Simulation summary

rev-vdW-DF2//r2SCAN+rVV10 run on Nb(110) with 0.8 Br per nm² on its terrace, etch step *Nb + *Br → NbBr(g) (the Nb is an adatom, and takes Br from the terrace), 1.23 nm² cell (remark: not checked against measurements; its electronic state is in doubt; the open-shell product is less sure) finished: reaction energy to the separated products = 6.14 eV, reaction energy of the product desorption step = 5.99 eV
ωB97X-D3(BJ) run on gaseous Zr(MeCp), name: (methylcyclopentadienyl)zirconium (remark: a ground state's spin is unsure) finished: Zr partial atomic charge (Hirshfeld) = 0.15 e, Hirshfeld charge q(MeCp) = -0.14 e, Hirshfeld N_α − N_β for the Zr atom = 2.59, Hirshfeld-partitioned spin population of the methylcyclopentadienide ligand = 0.41
PBE0-D3(BJ)//ωB97X-D3(BJ) run on gas-phase dissociative ionization e⁻ + Mg(thd)2 → Mg(thd)⁺ + thd + 2 e⁻, thd: 2,2,6,6-tetramethyl-3,5-heptanedionato (remark: not checked against measurements) finished: minimum energy thermochemically required for the reaction at 0 K = 11.31 eV
RPBE run on interstitial C at the coincidence interface of CoAl(110) with Si-terminated 3C-SiC(111), one solute atom per 0.90 nm², matched at 8:11 surface cells, rotated by 12.4°, SiC strained by 3.1% and -3.3% (remark: the same calculation in r2SCAN missed its lab check; an idealized interface, with no sites tried inside the SiC; the host has moments that may be an artifact; the interface was relaxed in a higher electronic state; its electronic state is unsure) finished: Δ(2γ_int) per solute atom in the Rice-Wang model, solute on the CoAl fracture surface (negative = embrittling) = -0.48 eV
CCSD(T)//ωB97X-D3(BJ) run on dissociative attachment process e + Al(SiCl3)Cl2 → Cl + Al(SiCl3)Cl⁻ in the gas phase (remark: not checked against measurements) finished: minimum energy thermochemically required for the reaction at 0 K = 2.24 eV
HSE06 ΔSCF run on amorphous SiO2 with an amorphous Al2O3 overlayer, Si atom (bonded to 3 O at 1.61 to 1.72 Å; 1.4 Å from the defect's centre; 6.5 Å into the amorphous SiO2 from the interface) at an O vacancy (charge 0; 5.9 Å into the amorphous SiO2 from the interface) in a stack (remark: atoms' shifts narrowly missed their lab check; one small model of the interface; the frozen core made Si's shifts 12% too large in test molecules) finished: XPS binding-energy shift of Si 2p from the same atom's defect-free value = -0.91 eV
r2SCAN+rVV10 run on B-doped monoclinic Hf0.5Zr0.5O2 (P21/c) with B on 6.25% of cation sites and charge-compensating vacancies on 1.56% of O sites, σ = 0, single SQS configuration, Hf15Zr15B2O63 finished: average transverse effective charge Z*_T of B = 2.49 e, average transverse effective charge Z*_T of Hf = 5.17 e, average transverse effective charge Z*_T of Zr = 5.18 e, average transverse effective charge Z*_T of O = -2.54 e
DFT-r2SCAN run on non-crystalline In–Ga–Zn oxide with [In]:[Ga]:[Zn] = 2:1:1, O atom (bonded to 3 In and 1 Zn; 2.47 Å from the defect) at an O vacancy holding one H (charge +1; as H on metal; the missing O was bonded to 3 In and 1 Zn; nearest metals In at 1.9 Å, In at 2.5 Å, Zn at 2.6 Å, In at 2.7 Å and In at 3.3 Å) (remark: not checked against measurements; a learned potential made the glass; includes a lasting rearrangement of the glass; without the cell's charged background, about 0.2 eV higher per unit of positive charge; with the core hole its sign may differ) finished: initial-state chemical shift of the O 1s binding energy from its mean in the defect-free film = 0.51 eV, initial-state ΔBE(O 1s) vs. the same atom without the defect = 0.24 eV
r2SCAN-D4//PBE0-D3(BJ) run on gaseous WBr2 (remark: a ground state's spin is unsure) finished: triplet energy relative to the quintet = 59.5 kJ mol⁻¹, energy of the broken-symmetry singlet relative to the quintet = 58.8 kJ/mol
transition-state theory on r2SCAN+rVV10 run on bare Cu(111), reaction [C4H10O3P]* + Ru(dmbd)(CO)3 → [C4H10O3P]Ru(dmbd)(CO)2* + CO (Ru(dmbd)(CO)3 = tricarbonyl(2,3-dimethylbutadiene)ruthenium) at a full inhibitor layer of butylphosphonic acid (bound by BuPO3H2 → PC4H10O3* + ½ H2; 5.4 per nm²), 1.48 nm² cell, gas at 10 Pa (remark: not checked against measurements; from a constrained structure, not a true saddle; with estimated vibrations) finished: log₁₀ of the Arrhenius prefactor for the surface reaction starting from the adsorbed state, in s⁻¹, at 250 °C = 11.1, log10 of the rate constant from the adsorbed state in s⁻¹ at 250 °C = -45.6
r2SCAN+rVV10 with PBEsol's Born charges and ε∞ run on Ge-doped rutile TiO2 (7 Ge replacing Ti in 8 formula units), one quasi-random cell, stress-free, space group Immm, the ideal rutile cell's axes a ≤ b, single domain at 0 K and fixed strain (remark: this method missed its lab check; undoped rutile TiO2 comes out much too soft) finished: smallest principal value of the zero-frequency dielectric tensor = 13.7, middle principal value of the diagonalised static permittivity tensor = 17.5, largest principal static dielectric constant = 19.3
PBE0-D3(BJ)//ωB97X-D3(BJ) run on gaseous OsF, name: osmium monofluoride finished: ΔE(quartet → sextet) excluding zero-point energy = 0.05 eV
optB88-vdW//r2SCAN+rVV10 run on Si3N4 (amorphous, 4.3 F and 4.3 NH per nm² of surface), reaction RuO4 → RuO3* + O* (with further changes of bonds, opening one of the surface's Si-N bonds), supercell area of 1.16 nm² (remark: not checked against measurements; its edge-sharing tetrahedra may be unusually reactive; one patch of a glass that a learned potential made; the slab has a lower form) finished: reaction energy to the adsorbed products, relative to the separated reactants = -1.16 eV
ωB97M-V without VV10//ωB97X-D3(BJ) run on gaseous Ir(O2CH), name: (formato)iridium (remark: not checked against measurements; a ground state's spin is unsure) finished: mean static electronic polarisability = 8.35 Å³
HSE06 on r2SCAN geometries run on low-density non-crystalline InGaZnO4 (mass density 5.53 g/cm³), O atom (bonded to 3 In and 1 Ga at 2.11 to 2.23 Å), defect-free quenched configuration #8 (remark: such values missed their lab check; a learned potential made the glass) finished: ¹⁷O quadrupolar coupling constant C_Q = -2.43 MHz
PBE0-D3(BJ)//ωB97X-D3(BJ) run on the gas-phase dissociation Si(OH)3(OEt) → Si(OH)2(OEt) + OH (remark: not checked against measurements) finished: ΔE_diss(0 K) = 5.63 eV
ωB97M-V//PBE0-D3(BJ) run on gas-phase reaction Zr(NHEt)(NMe2)3 → Zr(NMe2)3 + NHEt (remark: not checked against measurements) finished: enthalpy of bond dissociation at 298 K = 391.1 kJ mol⁻¹, ΔG (298 K, 1 bar) = 340 kJ mol⁻¹, ΔG (500 K, 1 bar) = 303 kJ mol⁻¹, ΔG (700 K, 1 bar) = 266 kJ mol⁻¹
ωB97M-V//ωB97X-D3(BJ) run on the gas-phase dissociative ionization e⁻ + PtCl3 → PtCl2⁺ + Cl + 2 e⁻ (remark: not checked against measurements) finished: minimum energy thermochemically required for the reaction at 0 K = 12.39 eV
HSE06-D3(BJ)//r2SCAN+rVV10 run on bare α-quartz SiO2(0001), closed by siloxane bridges, reaction SiMe3(NMe2) → SiMe3* + NMe2* (dissociative adsorption), surface supercell of 1.44 nm² (remark: not checked against measurements) finished: adsorption energy before reaction (negative if bound) = -0.60 eV
B3LYP-D4/C-PCM run on second transition state in the aqueous oxidation of the Ge-Si bond of Ge(OH)3-SiH3 (a cluster model of SiGe) by HO2⁻, 3 further explicit waters, etchant at 1 mol/L, multistep oxidation; at this point: Ge-Si breaks finished: interatomic distance r(Ge-Si) for the bond to the departing group = 2.636 Å, imaginary frequency magnitude = 111 1/cm
ωB97M-V//PBE0-D3(BJ) run on gas-phase reaction Si(CH2tBu)F3 → SiF3 + CH2tBu finished: enthalpy of bond dissociation at 298 K = 421.0 kJ mol⁻¹, ΔG (298 K, 1 bar) = 364 kJ mol⁻¹, ΔG (500 K, 1 bar) = 323 kJ mol⁻¹, ΔG (700 K, 1 bar) = 283 kJ mol⁻¹
rev-vdW-DF2//r2SCAN+rVV10 run on NiO (100) surface, no adsorbates, reaction Ni* + TaCl5(g) → [1 Ta in Ni's place, with 3 Cl adsorbed]* + NiCl2(g) at a top Ni atom (originally bonded to 5 O), cell area 1.38 nm² (remark: not checked against measurements) finished: ΔE_rxn of the conversion = -2.29 eV
scalar-relativistic Hartree-Fock run on neutral Mo atom interacting with a neutral Pd atom in vacuum, lowest electronic state found, unrestricted calculation (remark: unlike r2SCAN's) finished: N_α − N_β at R = 0.35 Å = 4, N_α − N_β at R = 0.4 Å = 4, N_α − N_β at R = 0.45 Å = 6, N_α − N_β at R = 0.6 Å = 6, N_α − N_β at R = 0.7 Å = 6, N_α − N_β at R = 1.1 Å = 6
PBE0-D3(BJ) run on gas-phase reaction GeMe3(acac) → GeMe3 + acac, acac: acetylacetonato (remark: not checked against measurements) finished: enthalpy of bond dissociation at 298 K = 312.6 kJ mol⁻¹, entropy change of the reaction at 298 K and 1 bar = 195 J/(mol K)